Computed values

BaCaSb in P4/nmm; HSE12s; theoretical bandgap energy 0.0 eV
TiSn7O16 in C2; GW (G0W0@r²SCAN); theoretical bandgap energy 3.8 eV
BSi<sub>2</sub>P(110) in I-42d, 15.8 Å film; LDA; theoretical bandgap energy 0.0 eV
CsO3Cl in R3m, (11-20) surface, 6.3 Å film; PBEsol; theoretical bandgap energy 5.4 eV
HfBa<sub>2</sub>OS<sub>3</sub> in Immm; HSE06; theoretical bandgap energy 2.6 eV
V<sub>3</sub>Ti<sub>2</sub>C<sub>4</sub>(001) in C2/m, 12.7 Å film; HISS; theoretical bandgap energy 0.0 eV
Hf<sub>2</sub>S<sub>3</sub>Te in C2/m, isolated sheet, 3 layers; rVV10; theoretical bandgap energy 0.0 eV
Nb<sub>2</sub>CSi(11-20) in P6<sub>3</sub>/mmc, 6.4 Å film; HSE06; theoretical bandgap energy 0.0 eV